- Ge(111) with each top-layer Ge atom bearing one H, reaction Ge-H* + HfCl4 → Ge-HfCl3* + HCl (ligand exchange on a hydrogen-ended surface), 1.25 nm² cell: transition-state theory on rev-vdW-DF2//r2SCAN+rVV10 (remark: not checked against measurements) decadic logarithm of the rate per available site in 1/s, from the gas phase over the barrier, at 1 Torr and 100 °C -16.7, decadic logarithm of the rate per available site in 1/s, from the gas phase over the barrier, at 1 Torr and 200 °C -12.9, decadic logarithm of the rate per available site in 1/s, from the gas phase over the barrier, at 1 Torr and 300 °C -10.3, decadic logarithm of the rate per available site in 1/s, from the gas phase over the barrier, at 1 Torr and 400 °C -8.5, log10(k/s⁻¹) from the adsorbed state at 100 °C -9.5, log10(k/s⁻¹) from the adsorbed state at 200 °C -4.8
- a-InGaZnO (In:Ga:Zn = 1:4:1), Ga atom (bonded to 4 O; 3.33 Å from the defect) at an O vacancy holding one H (charge -1; as H on metal; the missing O was bonded to 3 Ga; nearest metals Ga at 1.8 Å, Ga at 2.2 Å, Ga at 2.4 Å, Ga at 2.8 Å and Zn at 3.2 Å): HSE06 on r2SCAN geometries (remark: such values missed their lab check; a learned potential made the glass; it may ionize in a larger cell; metals trap two of the electrons, and in HSE06 such forms are almost never as stable as charge +1) quadrupole interaction constant C_Q of the ⁷¹Ga nucleus -25.0 MHz
- gas-phase ion-pair dissociation e⁻ + CoH2Cl → CoHCl⁺ (rearranged) + H⁻ + e⁻: CCSD(T)//ωB97X-D3(BJ) (remark: not checked against measurements; some of this molecule's thresholds have a large triples correction; a ground state's spin is unsure; a species has a lower, rearranged form) 0 K thermochemical threshold energy 9.01 eV
- hexafluoroacetylacetone (enol) adsorbed on bare anatase TiO2(101), coverage 0.86 per nm², reacted: split into C5HO2F6 (on Ti) and H (on O), 1 O-H bond opened: ωB97M-V//r2SCAN+rVV10 (remark: not checked against measurements; other products may be lower) reactive adsorption energy relative to the gas-phase molecule (negative = exothermic) -1.57 eV
- amorphous In-Zn-O with In:Zn = 1:5, H atom (neighbours Zn at 1.71 Å (which has 3 O), Zn at 1.75 Å (3 O); nearest O at 2.89 and 2.90 Å) at an O vacancy holding one H (charge +1; as H on metal; the missing O was bonded to 4 Zn; nearest metals Zn at 1.8 Å, Zn at 1.8 Å, Zn at 2.4 Å, Zn at 2.9 Å and Zn at 3.1 Å): LAK on r2SCAN geometries (remark: such values missed their lab check, which had only other elements; a learned potential made the glass) NQCC C_Q for ²H 0.044 MHz, electric-field-gradient (EFG) asymmetry η 0.79
- vacant O site in amorphous In–Ga–Zn oxide (In:Ga:Zn = 1:1:4), 156-atom sample no. 5, Fermi level at the conduction band minimum, against ½O2: HSE06 (relaxed in HSE06) (remark: a learned potential made the glass; not checked against measurements; corrected for the glass's own relaxation) formation energy at the most stable site in charge state +2 2.32 eV
- the sublimation ZrCl4(s) → ZrCl4(g), chain structure, space group P2/c, 2 formula units per primitive cell: rev-vdW-DF2 (remark: this method missed its lab check on differences between like compounds; this functional's sublimation energies depend on the pseudopotentials) static sublimation energy without vibrational contributions 101.0 kJ mol⁻¹, sublimation enthalpy ΔH_sub at 298 K 96.3 kJ mol⁻¹
- gas-phase dissociative ionization e⁻ + C3F8 → i-C3F7 + F⁺ + 2 e⁻, parent molecule: octafluoropropane: PBE0-D3(BJ)//ωB97X-D3(BJ) 0 K thermochemical threshold energy 22.23 eV
- gas-phase dissociative ionization e⁻ + MoMe(CO)2 → MoMe(CO)⁺ + CO + 2 e⁻: r2SCAN-D4//ωB97X-D3(BJ) (remark: not checked against measurements) 0 K thermochemical threshold energy 9.02 eV
- 12.5% Ce-substituted polar orthorhombic HfO2 (space group Pca21), clustered dopant configuration, stress-free, Hf28Ce4O64 cell, uniform polarization reversal through the tetragonal structure: HSE06 on r2SCAN+rVV10 geometries calculated energy band gap (at the transition state) 4.1 eV
- the gas-phase dissociative ionization e⁻ + PMe2(OtBu) → PMe(OtBu) + CH3⁺ + 2 e⁻: B2GP-PLYP-D3(BJ)//ωB97X-D3(BJ) (remark: not checked against measurements) 0 K thermochemical threshold energy 12.71 eV
- wurtzite Al0.75Sc0.25N with O on 12.5% of the anion sites and compensating vacancies on 4.17% of the cation sites, stress-free, one quasi-random Al34Sc12N42O6 cell: GGA-PBEsol static relative permittivity εr normal to c at constant strain 9.24, clamped static relative permittivity along the c axis 12.45